{"formula": "hexagonal Ru", "sg": "P63/mmc", "case": "atomic C adsorbate on the (0001)-oriented surface, unreconstructed, with the B step (close-packed, with a triangular microfacet), on the vicinal (01-19) surface with terraces 10.5 Å wide on average, between A and B steps in turn, one C per 8.1 Å of step, with C at the step, in an fcc hollow, bonded to 2 Ru of the step's edge and 1 Ru of the terrace", "xc": "DFT-PBEsol", "remark": "not checked against measurements; on a coarse k-mesh; may be a saddle", "energy above its best site at the step [eV]": 0.47}
{"formula": "gaseous Ru(CO)3(thf)", "case": "name: tricarbonyl(tetrahydrofuran)ruthenium", "xc": "ωB97X-D3(BJ)", "zero-point energy [eV]": 3.946}
{"formula": "fcc Ir(110) under a thin melt-quenched IrO2 layer", "case": "layer of 43 atoms per nm², mean of 2 samples, 125 Å² surface cell", "xc": "LAK + Boltzmann transport", "remark": "the same calculation in r2SCAN missed its lab check; a learned potential made the layer", "diffuseness 1 - p of electron scattering (share of drift momentum lost, 0 if specular)": 0.858, "added resistivity times thickness per surface of a thick film (averaged over current directions) [μΩ cm nm]": 6.08, "added resistivity times thickness per surface of a thick film (current along [1-10]) [μΩ cm nm]": 4.90, "added resistivity times thickness per surface of a thick film (current along [001]) [μΩ cm nm]": 7.26}
{"formula": "4H-SiC", "case": "beryllium at the carbon position, 4H polytype, quasi-cubic (k) C site, charge +4, Be relaxed off the site, like an interstitial beside a vacancy", "xc": "DFT-HSE06", "remark": "from a small supercell, whose images affect the defect strongly", "distance from Be to C (the 3 nearest C among the neighbors of Be and of its starting site) [Å]": 1.81, "stretching force constant between Be and C (the 3 nearest C among the neighbors of Be and of its starting site) [eV/Å²]": 5.2, "distance from Be to Si (the 3 nearest Si among the neighbors of Be and of its starting site) [Å]": 2.30, "stretching force constant between Be and Si (the 3 nearest Si among the neighbors of Be and of its starting site) [eV/Å²]": 5.1, "distance from Be to Si (the 4th to 5th nearest Si among the neighbors of Be and of its starting site) [Å]": 2.32, "stretching force constant between Be and Si (the 4th to 5th nearest Si among the neighbors of Be and of its starting site) [eV/Å²]": 4.0}
{"formula": "hydrolytic cleavage by liquid water of the Si–O bond in Si(NH2)3-OSiH3 (a molecular model of SiO_xN_y)", "case": "3 further explicit waters, in pure water, associative path", "xc": "ωB97M-V/C-PCM//B3LYP-D4", "remark": "this method missed its lab check", "Gibbs energy of the fourth transition state relative to the separated reactants (Si-O forms, 25 °C) [kJ/mol]": 58.2, "Gibbs energy of the fourth intermediate relative to the separated reactants (adduct, 25 °C) [kJ/mol]": -3.2, "Gibbs energy of the fifth transition state relative to the separated reactants (Si-O breaks, 25 °C) [kJ/mol]": 45.8, "Gibbs energy of the product complex relative to the separated reactants (25 °C) [kJ/mol]": -4.4}
{"formula": "SiH4 on clean Ge(100)-p(2×2) with buckled dimers", "case": "coverage 0.78 per nm², intact", "xc": "r2SCAN+rVV10", "deformation energy of the surface [eV]": 0.03, "deformation energy of the adsorbate [eV]": 0.05, "interaction energy of the deformed adsorbate and surface [eV]": -0.45, "nonlocal dispersion term of the adsorption energy [eV]": -0.19, "zero-point energy change on adsorption [eV]": 0.03, "highest harmonic wavenumber of the adsorbate [cm-1]": 2269}
{"formula": "N substituting for one Co atom at a depth of 0.1 Å in Co/Si-terminated CoSi(100)", "case": "N relaxes off the site", "xc": "RPBE on rescaled rev-vdW-DF2 geometries", "remark": "the same calculation in rev-vdW-DF2 missed its lab check on pure metals; the clean slab may be magnetic", "substitution energy (N taken from gaseous NH3 minus 3/2 H2, Co returned to ferromagnetic solid Co) [eV]": 1.48}
{"formula": "non-crystalline In–Ga–Zn oxide with [In]:[Ga]:[Zn] = 1:2:1", "case": "Ga atom (bonded to 4 O at 1.80 to 1.88 Å), defect-free, quenched sample 4", "xc": "LAK on r2SCAN geometries", "remark": "such values missed their lab check; a learned potential made the glass", "quadrupole coupling C_Q of ⁷¹Ga [MHz]": -22.0}
{"formula": "clean Mo(110) surface", "case": "reaction [C2H5O]* + HfCl4 → Cl* + [C2H5O]HfCl3 at a full inhibitor layer of ethanol (bound by EtOH → C2H5O* + ½ H2; 5.9 per nm²), 1.54 nm² cell", "xc": "r2SCAN+rVV10", "remark": "not checked against measurements; the top may be a constrained point on the way into the layer", "transition-state energy (relative to the separated reactants) [eV]": 0.38}
{"formula": "HfSiO4 in the amorphous state", "case": "reaction Hf-O + H2 → Hf-H + H-O of one molecule with one Hf-O bond, at one 1.94 Å bond picked for a low transition state and for a low product, with the attacked Hf bonded to 7 O, and the leaving O to 2 Hf at an angle of 122° to the bond", "xc": "rev-vdW-DF2 on r2SCAN+rVV10 geometries", "remark": "barely checked against measurements; a learned potential made the glass; other bonds change too; probably about 0.2 eV too low, to judge by coupled cluster on molecules; the search is unsure in glasses with a metal; the attacked bond doesn't fully break", "transition-state energy (relative to the free gas and the empty glass) [eV]": 1.03, "activation barrier (from the molecule's lowest state beside the bond) [eV]": 0.62}
{"formula": "B2 RuAl", "sg": "Pm-3m", "xc": "rev-vdW-DF2", "highest phonon frequency, without LO-TO splitting [cm-1]": 347, "zero-point energy [eV/atom]": 0.043, "vibrational entropy at 298 K per mole of formula units [J/(mol K)]": 51.6}
{"formula": "interstitial O in amorphous In-Ga-Zn oxide (In:Ga:Zn = 3:1:2)", "case": "Fermi level at the conduction band minimum, against ½O2", "xc": "DFT-HSE06", "remark": "a learned potential made the glass; not checked against measurements, and a related check on crystals missed", "standard deviation over sites of the formation energy (charge 0) [eV]": 0.25, "standard deviation over sites of the formation energy (charge -2) [eV]": 0.26}
{"formula": "reaction Si2* → 2 Si* on Si-terminated C54-TiSi2(111)", "xc": "harmonic transition-state theory on r2SCAN+rVV10//rev-vdW-DF2", "remark": "the same calculation in rev-vdW-DF2 missed its lab check on barriers; the saddle has no imaginary mode on a rigid slab; the surface itself rearranges", "log10 of the forward rate constant in s⁻¹ (200 °C)": 6.2, "log10 of the forward rate constant in s⁻¹ (300 °C)": 7.4, "log10 of the forward rate constant in s⁻¹ (400 °C)": 8.2}
{"formula": "α-Al2O3", "sg": "R-3c", "case": "zinc at the aluminum position", "xc": "DFT-HSE06", "remark": "a lower state may be missing; not checked against measurements", "emission width at 300 K (electron capture at charge 0) [eV]": 0.65}
{"formula": "an isolated pair of neutral Cl and Zr atoms", "case": "lowest electronic state found, relative to the separate atoms", "xc": "scalar-relativistic CCSD(T)", "remark": "not checked against measurements", "interaction energy (0.8 Å apart) [eV]": 295.4, "interaction energy (0.9 Å apart) [eV]": 191.6, "interaction energy (1 Å apart) [eV]": 124.0, "interaction energy (1.1 Å apart) [eV]": 80.68, "interaction energy (1.2 Å apart) [eV]": 53.16, "interaction energy (1.3 Å apart) [eV]": 34.35}
{"formula": "Ga2O3 in the amorphous state", "case": "Ga atom (neighbours O at 1.87, 1.89, 1.92, 1.94 and 2.06 Å; nearest metal Ga at 2.89 Å; 4.52 Å from the defect) at an O vacancy (charge +1; the missing O was bonded to 2 Ga; nearest metals Ga at 1.9 Å, Ga at 2.9 Å, Ga at 3.1 Å, Ga at 3.4 Å and Ga at 3.5 Å)", "xc": "DFT-r2SCAN", "remark": "a learned potential made the glass; this form is never the stable one in HSE06", "net s spin on the atom (in its PAW sphere) [electrons]": 0.002, "net p spin on the atom (in its PAW sphere) [electrons]": 0.000, "net d spin on the atom (in its PAW sphere) [electrons]": 0.001}
{"formula": "GeOBr2⁺(g) → GeOBr⁺(g, rearranged) + Br(g)", "xc": "ωB97M-V//ωB97X-D3(BJ)", "remark": "not checked against measurements; unsure, as CCSD(T) disagrees", "dissociation energy at 0 K [eV]": 1.37}
{"formula": "hydroxylated monoclinic ZrO2(-111), with 4.5 bridging OH per nm², carrying the product of O-H* + RuCp2 → O-Ru(C5H5)* + CpH", "case": "reaction Ru(C5H5)* + H2 → RuH* + CpH, 1.33 nm² cell", "xc": "optB88-vdW//r2SCAN+rVV10", "remark": "not checked against measurements; the precursor's own reaction is doubtful", "reaction energy (from the separated reactants to the adsorbed products) [eV]": 0.29, "reaction energy (from the separated reactants to the separated products) [eV]": 3.20, "desorption energy of the gaseous product [eV]": 2.91}
{"formula": "the gas-phase ligand exchange TaF5 + Si2H6 → TaHF4 + SiH3SiH2F", "xc": "PW6B95-D3(BJ)//ωB97X-D3(BJ)", "remark": "not checked against measurements", "activation enthalpy at 298 K (from separated reactants, singlet path) [kJ/mol]": 62.0}
{"formula": "BaZn5", "sg": "Cmcm", "case": "r2SCAN structure, axes c < b < a", "xc": "LAK", "mean Fermi velocity [×10⁵ m/s]": 5.97}
{"formula": "two-atom system of uncharged In and Cs in free space", "case": "lowest electronic state found, relative to the separate atoms", "xc": "scalar-relativistic CCSD(T)", "remark": "not checked against measurements", "interaction energy (1 Å apart) [eV]": 313.1, "interaction energy (1.1 Å apart) [eV]": 203.5, "interaction energy (1.2 Å apart) [eV]": 135.7, "interaction energy (1.3 Å apart) [eV]": 92.80, "interaction energy (1.4 Å apart) [eV]": 64.74, "interaction energy (1.5 Å apart) [eV]": 45.80}
{"formula": "InGaZnO4", "sg": "P2/m", "case": "Ga on Zn's site next to N on O's site, Ga and Zn ordered in rows, charge +1, spin 1/2, on the O site with 2 Ga and 2 Zn at a mean 2.03 Å, about Cs symmetry, nucleus: In with 6 O at 2.14 to 2.22 Å, 3.22 Å from the atom with the most spin", "xc": "DFT-HSE06", "quadrupole coupling eQVzz/h of ¹¹⁵In [MHz]": 136, "field-gradient asymmetry η": 0.45, "net spin on the atom (in its Voronoi cell) [electrons]": -0.002, "net s spin on the atom (in its PAW sphere) [electrons]": -0.001, "net p spin on the atom (in its PAW sphere) [electrons]": -0.002}
{"formula": "NH3(ads) → NH2(ads) + H(ads) on the Rh(211) surface", "xc": "rev-vdW-DF2", "remark": "not checked against measurements", "reaction energy (each species adsorbed separately) [eV]": -0.35}
{"formula": "AlN(10-10), with one OH on each top Al and one H on each top N, after adsorbing 1.1 HF per nm²", "case": "0.93 nm² cell", "xc": "r2SCAN+rVV10", "remark": "a rebuilt layer, which a real surface needn't reach; the starting surface has a lower form", "mean Bader charge (added H bonded to 1 N) [e]": 0.36, "mean H-N bond length (added H bonded to 1 N) [Å]": 1.013}